Task: estimate the HSE06 hybrid DFT result for MgBr6 (#2).
Answer: computed minimum direct energy gap 2.63 eV and computed Eg^SOC 2.43 eV

Q: What does r2SCAN meta-GGA give for BaMgCuGa (#160)?
A: The heat of formation is -0.21 eV atom⁻¹.

Task: estimate the r2SCAN+rVV10 result for BaGe2Te4 (#87).
Answer: absolute value of eQV_zz/h at the germanium nucleus 4.37 MHz, highest nuclear quadrupole resonance frequency of germanium 0.728 MHz, tellurium electric field gradient (Vzz) -41.7 ×10²¹ V/m² and EFG asymmetry parameter η at the Te site 0.67

Task: estimate the r2SCAN meta-GGA result for Mg2AuGa2 (#12).
Answer: avg. Bader charge (Mg) 1.57 e, avg. Bader charge (Au) -1.88 e and avg. Bader charge (Ga) -0.63 e

Task: estimate the r2SCAN meta-GGA result for Rh2VIn (#139).
Answer: shortest Rh–In bond length 2.72 angstrom and shortest Rh–V bond length 2.72 angstrom

Q: What does r2SCAN+rVV10 give for CsLuFeSe3 (#11)?
A: The maximum local spin magnetic moment μ_spin within a sphere is 3.35 Bohr magnetons.

Q: What does HSE06 hybrid DFT give for PdF2 (#61)?
A: The computed minimum direct energy gap is 2.74 eV and the computed Eg^SOC is 2.65 eV.

Q: What does r2SCAN meta-GGA give for Fe2Rh3Ir3 (#47)?
A: The free-carrier plasma frequency is 3.96 eV, the RMS Fermi velocity is 3.07 ×10⁵ m/s, the λ × ρ0 is 11.1 ×10⁻¹⁶ Ω m², the ωp,min is 3.56 eV, the ωp,max is 4.29 eV and the ρλ along the most favorable axis is 9.42 ×10⁻¹⁶ Ω m².